Computed values

We ran r2SCAN on In substituting for Cu (site 1 of 2) in Cu3Nb2O8 (P-1) (1 in 6) (remark: not the ground state) and found that its lattice parameter a is 5.228 Å, its lattice parameter b is 5.590 Å, its c-axis lattice parameter is 6.015 Å, its average of the 4 shortest interatomic distances from the doping site is 2.088 Å and its relative variation of the volume per atom is 0.565 %.
We ran r2SCAN on the point defect Si_Al in RhGa4Al (I4/mcm) (site fraction 1/4) (remark: doubtful: the k-mesh, or the interpolation on it, may be too coarse) and found that its lattice parameter a is 6.434 Å, its c-axis lattice parameter is 9.506 Å and its average of the 2 shortest interatomic distances from the doping site is 2.318 Å.
We ran r2SCAN on HfZrIr6 (P4/mmm) and found that its lattice parameter a is 5.582 Å and its c-axis lattice parameter is 3.952 Å.
When YPd7Si2 (I4/mmm) is calculated with r2SCAN, the lattice parameter a is 4.004 Å, the c-axis lattice parameter is 20.02 Å, the ρ is 9.211 g/cc, the average nearest-neighbour interatomic distance is 2.515 Å and the shortest interatomic distance is 2.417 Å.
We ran PBEsol on the point defect Sm_La in LaAg4Zn (F-43m) (site fraction 1/4) and found that its lattice parameter a is 7.783 Å, its average of the 16 shortest interatomic distances from the doping site is 3.245 Å and its relative variation of the volume per atom is -0.327 %.
When the point defect Ti_V (site 1 of 3) in V5Rh4Pd (P4/mmm) (x_Ti = 10%) is calculated with r2SCAN, the lattice parameter a is 2.720 Å, the c-axis lattice parameter is 18.43 Å, the average of the 12 shortest interatomic distances from the doping site is 2.691 Å and the relative variation of the volume per atom is 0.944 %.
When Sc2GaAlN4 (C2/m) is calculated with HSE06, the lattice parameter a is 10.00 Å, the lattice parameter b is 3.068 Å, the c-axis lattice parameter is 5.314 Å, the ρ is 5.023 g/cc, the average nearest-neighbour interatomic distance is 2.122 Å and the angle β between the conventional lattice vectors a and c is 100.3 degrees.
When Hf substituting for Nb in Ti4NbAl11 (P4mm) (1 in 4) is calculated with r2SCAN, the lattice parameter a is 3.915 Å, the c-axis lattice parameter is 16.51 Å, the average of the 12 shortest interatomic distances from the doping site is 2.853 Å and the relative variation of the volume per atom is 0.437 %.
We ran r2SCAN on ZrTi3O8 (P-4m2) and found that its lattice parameter a is 3.836 Å and its c-axis lattice parameter is 9.888 Å.
We ran r2SCAN+D3(BJ) on In2Sb2SeTe5 (Cm) and found that its lattice parameter a is 7.316 Å, its lattice parameter b is 4.224 Å and its c-axis lattice parameter is 20.27 Å.
When Zr2CuAu3 (P4mm) is calculated with r2SCAN, the lattice parameter a is 3.516 Å, the c-axis lattice parameter is 8.724 Å, the ρ is 12.89 g/cc, the average nearest-neighbour interatomic distance is 2.816 Å and the average distance d_avg from Zr to the 10 nearest atoms is 2.891 Å.
When the point defect Pt_Zr (3-fold site) in hexagonal ZrO (P-62m) (x_Pt = 11.1%) is calculated with r2SCAN, the lattice parameter a is 5.345 Å, the c-axis lattice parameter is 3.148 Å, the average of the 3 shortest interatomic distances from the doping site is 2.695 Å and the relative variation of the volume per atom is 0.864 %.